At the DFT-r2SCAN level, tetragonal ZrCoZn5 in P4/mmm shows a nearest neighbours (Co–Zn) of 2.45 Å, a nearest neighbours (Zn–Zn) of 2.60 Å and a nearest neighbours (Zr–Zn) of 2.81 Å.
At the DFT-r2SCAN level, tetragonal Sc4GeCAs in I4mm shows a nearest neighbours (Sc–C) of 2.17 Å, a nearest neighbours (Sc–As) of 2.75 Å and a nearest neighbours (Sc–Ge) of 2.76 Å.
According to r2SCAN+rVV10, CsRb3Au2P2 in Pm has a nearest neighbours (Au–P) of 2.40 Å, a nearest neighbours (Rb–P) of 3.42 Å and a nearest neighbours (Cs–P) of 3.55 Å.
At the DFT-r2SCAN level, FrNaH2 in P4/nmm shows a nearest neighbours (Na–H) of 2.26 Å and a nearest neighbours (Fr–H) of 3.18 Å.
At the DFT-r2SCAN level, hexagonal SrNi5 in P6/mmm shows a nearest neighbours (Ni–Ni) of 2.42 Å and a nearest neighbours (Sr–Ni) of 2.90 Å.
According to r2SCAN+rVV10, rhombohedral K4TlPu3Se8 in R-3m has a nearest neighbours (Pu–Se) of 2.90 Å, a nearest neighbours (Tl–Se) of 3.03 Å and a nearest neighbours (K–Se) of 3.22 Å.
At the DFT-r2SCAN level, tetragonal TiTa in P4/mmm shows a nearest neighbours (Ti–Ta) of 2.81 Å and a nearest neighbours (Ta–Ta) of 2.84 Å.
According to r2SCAN+rVV10, orthorhombic RaPbSe2 in Pmm2 has a nearest neighbours (Pb–Se) of 2.92 Å and a nearest neighbours (Ra–Se) of 3.26 Å.